When orthorhombic BeSiN2 (Pna21) is calculated with HSE06, the formation energy is -1.3 eV/atom. We ran r²SCAN on MnPd5Pt3 (P31m) and found that its theoretical band gap is 0.0 eV. When Ca₂Y₃Co₅C₅ (Pmmm, orthorhombic) is calculated with r²SCAN, the largest atomic moment is 1.52 μB, the magnetisation is 0.00 T, the size of the spin polarisation at Fermi level is 0.00 % and the lead of parallel spins over the best other order is -58.6 meV per magnetic atom. When the (110) surface of Cs3SiTe3 (C2/m) is calculated with r²SCAN, the ionization energy is 3.2 eV. When YGaO₂ (P3m1, trigonal) is calculated with r²SCAN, the formation energy is -2.8 eV/atom. We ran r²SCAN on CaCr₂S₄ (Pnma, orthorhombic) and found that its bulk modulus is 90 GPa. When VRuAs (Pnma, orthorhombic) is calculated with GGA-PBEsol, the largest atomic moment is 1.03 μB, the magnetisation is 0.00 T, the size of the spin polarisation at Fermi level is 0.00 % and the lead of parallel spins over the best other order is -30 meV per magnetic atom. We ran r2SCAN+U on SrFe₂SiO₅ (P-1, triclinic) and found that its theoretical band gap is 1.4 eV. When ordered LiHg₀.₅Zn₀.₅I₂ (I-42m, tetragonal) is calculated with r²SCAN, the volume is 36 Å³/atom. When a (100) slab of MnPdGe (Pnma, orthorhombic) is calculated with r²SCAN, the work function is 4.2 eV. When AgZrNS (Pmn2₁, orthorhombic) is calculated with r²SCAN, the density is 5.80 g/cm³, the energy above competing phases is 45 meV/atom and the cohesive energy is 5.32 eV/atom. When a (001) slab of Na₄CdOF₄ (P4/nmm, tetragonal) is calculated with r²SCAN, the surface energy is 0.4 J/m2.